Computed values

Q: What does DFT-r2SCAN give for slip by 1/3[1-100] on (0001) in Mg (space group P63/mmc) (remark: not checked against measurements)?
A: The γ_us (normal relaxation only) is 113 mJ/m², the normalised shear displacement at the peak of the γ-line, out-of-plane relaxation only is 0.55, the theoretical shear strength from the maximum slope of the γ-surface slip path, with relaxation only perpendicular to the slip plane is 1.75 GPa and the generalized stacking fault energy (GSFE) at the end of the slip path, relaxed only normal to the fault plane is 52.0 mJ/m².